{"compound": "HfTa4W5", "space_group": "P4/mmm, #123", "system": "under +3.6% shear between [100] and [001]", "method": "AM05", "density of states within about 0.2 eV of the Fermi energy [states/eV per atom]": 0.898}
{"compound": "MnCo2Al", "space_group": "Fm-3m", "system": "-0.8% biaxial strain in the (110) plane", "method": "PBEsol", "density of states within about 0.2 eV of the Fermi energy [states/eV per atom]": 0.507, "mean Fermi velocity ⟨v_F⟩ [10⁵ m/s]": 1.529, "spin polarization ratio near the Fermi energy [%]": 86.66, "maximum spin magnetic moment on a single atom [μB]": 2.586, "E(ε) − E(0) [meV atom⁻¹]": 2.068, "average in-plane stress (tensile positive) [GPa]": -3.757}
{"compound": "LaPtGa5", "space_group": "P4/mmm, #123", "method": "optB88-vdW", "remark": "doubtful", "density of states within about 0.2 eV of the Fermi energy [states/eV per atom]": 0.438}
{"compound": "TiNiSi4", "space_group": "F222, #22", "method": "WC", "density of states within about 0.2 eV of the Fermi energy [states/eV per atom]": 0.594}